r²SCAN on HSE06 geometries predicts that Zn on the Ga site next to Zn on the Ga site in InGaZnO<sub>4</sub> in No. 10 (Ga and Zn ordered in rows, charge +1, spin 3/2, about Cs symmetry, nucleus: In with 6 O at 2.16 to 2.23 Å, 3.14 Å from the atom with the most spin) (remark: the isotropic part lacks core polarization) has an A<sub>iso</sub>(¹¹⁵In) of -19.4 MHz and a b(¹¹⁵In) (A∥ = a + 2b) of -0.26 MHz. DD-PBE0 on HSE06 geometries gives N in an interstitial position in bixbyite In<sub>2</sub>O<sub>3</sub> (charge 0, spin 1/2, about C1 symmetry, nucleus: In with 5 O at 2.11 to 2.21 Å and 1 N at 2.40 Å, 2.4 Å from the atom with the most spin) (remark: the isotropic part lacks core polarization) an A<sub>iso</sub>(¹¹⁵In) of 201 MHz and a b(¹¹⁵In) (A∥ = a + 2b) of 19.9 MHz.